ZrO₂ in the antipolar Pbca structure, dual-substituted on the cation sublattice with 6.25% La and 6.25% Ta, 0% biaxial strain relative to the polar phase's (001) plane, lowest-energy orientation for this phase, one Zr₂₈La₂Ta₂O₆₄ SQS cell; DFT (LDA) (remark: not checked against measurements); smallest pseudocubic lattice constant: 5.023 Å; pseudocubic lattice parameter b_pc, with a_pc ≤ b_pc ≤ c_pc: 5.052 Å; longest pseudocubic lattice constant: 5.230 Å
polar orthorhombic (Pca21) HfO2 with Y on 12.5% of the cation sites and Mo on 6.25% of the cation sites, stress-free, one quasi-random Hf26Y4Mo2O64 cell, lowest unconstrained path found for polarization reversal in 32 formula units; r²SCAN+rVV10 (remark: the saddle is unconfirmed); transition-state cell volume normalized per cation site: 34.16 Å3; calculated E_g (at the transition state): 2.23 eV
4H-SiC, C-on-Si antisite defect complexed with a Si vacancy (CSi–VSi), Si(h)–Si(h) pair, M = 1 μB (q = +1), M = 0 μB (q = 0); HISS (remark: the same atoms are lower as another defect; may be a broken-symmetry spin state; the spin is unsure; such values missed their lab check); vertical luminescence energy for conduction-band electron capture, initial defect charge +1: 1.75 eV; vertical photoionization energy for hole emission from charge state +1: 1.93 eV
amorphous Pd₈₀Si₂₀ with one added Ta atom, initially placed in the largest voids and relaxed, averaged over sites; RPBE on r²SCAN geometries (remark: not checked against measurements; a learned potential made the glass); incorporation energy with respect to bulk Ta: -0.34 eV
amorphous GaZnO_x (Ga/Zn = 1/1), O atom (bonded to 1 Ga and 3 Zn; 2.52 Å from the defect) at an O vacancy (charge +2; the missing O was bonded to 1 Ga and 3 Zn; nearest metals Ga at 2.1 Å, Zn at 2.2 Å, Zn at 2.3 Å, Zn at 2.4 Å and Zn at 3.7 Å); LAK on r²SCAN geometries (remark: such values missed their lab check; a learned potential made the glass); ¹⁷O quadrupole coupling constant (C_Q): 2.25 MHz
clean adatom/rest-atom reconstructed Si(111)-(2×2) after uptake of 3.9 HCl/nm², removal of one surface atom as SiCl(g), A = 1.53 nm² per surface cell; HSE06//r²SCAN+rVV10 (remark: not checked against measurements; a rebuilt layer, which a real surface needn't reach; an upper bound); minimum removal energy over the sites sampled, any ligands coming from the surface: 6.07 eV
beta-Si₃N₄, Mg atom occupying a Si lattice site complexed with H at an interstitial site (Mg_Si–Hᵢ), lowest-energy configuration for each charge state; DFT-r2SCAN (remark: not checked against measurements); transition level ε(0/−) measured from the VBM: 0.24 eV; linear pressure coefficient of ε(0/-1) − E_VBM: 1 meV/GPa; pressure coefficient of the energy separation from the (0/-1) level up to the CBM: 14 meV/GPa
the reaction Cu(P(CH3)3)Cp(g) + 2 AlH3(N(CH3)3)(g) → CuAl(s) + AlCp(g) + 2 N(CH3)3(g) + P(CH3)3(g) + 3 H2(g); optB88-vdW//rev-vdW-DF2 (remark: this method missed its lab check, putting depositions too far uphill); reaction energy (electronic): 0.23 eV; Δ_rG at 200 °C, p_i = 1 bar for every gas: -2.26 eV; Δ_rG at 300 °C, p_i = 1 bar for every gas: -2.73 eV; Δ_rG at 400 °C, p_i = 1 bar for every gas: -3.21 eV
unterminated amorphous InGaZnO₄, reaction ZrCl4 → ZrCl3* + Cl* (dissociative adsorption), lateral cell size 1.16 nm²; r²SCAN+rVV10 (remark: one patch of a glass that a learned potential made; charges from the smooth valence density); AIM charge of the reacting Ga atom in the transition structure: 1.86 e; AIM charge of the reacting O atom in the transition structure: -1.27 e; AIM charge of the reacting Zr atom in the transition structure: 2.50 e; AIM charge of the reacting Cl atom in the transition structure: -0.64 e
monoclinic Ga₂O₃, Zr atom occupying a Ga lattice site complexed with the O self-interstitial (Zr_Ga–Oᵢ), lowest-energy configuration for each charge state; DFT-HSE06 (remark: not checked against measurements); thermodynamic transition level ε(+1/-1) relative to the valence band maximum at a hydrostatic volumetric strain of -1.5%: 2.456 eV; thermodynamic transition level ε(+1/-1) relative to the valence band maximum at a hydrostatic volumetric strain of +1.5%: 2.396 eV; ε(+1/-1) − E_VBM at -2% biaxial (001) strain: 2.507 eV; ε(+1/-1) − E_VBM at +2% biaxial (001) strain: 2.230 eV; defect level E(+1/-1) − E_v, uniaxially stressed along [100] to -1% strain: 2.439 eV; defect level E(+1/-1) − E_v, uniaxially stressed along [100] to +1% strain: 2.408 eV
a C dangling bond (backed by three C) near the interface of SiO2 on diamond(111), 0.9 Å into the diamond from interface 2; DFT-r2SCAN (remark: one site in one model; shallow levels aren't counted); stable charge with the Fermi level at the VBM of diamond: 0.00 e; stable charge with the Fermi level at the CBM of diamond: -1 e
wurtzite GaN in P63mc, Mn on Ga's site next to Zn on Ga's site, charge +1, spin 1, about Cs symmetry, nucleus: Zn with 4 N at 1.99 to 2.18 Å, part of the defect, 3.24 Å from the atom with the most spin; DD-PBE0 on HSE06 geometries (remark: the isotropic part lacks core polarization); ⁶⁷Zn isotropic hyperfine interaction A_iso: 3.22 MHz; axial component (A∥ − A_iso)/2 of the ⁶⁷Zn hyperfine tensor: 0.30 MHz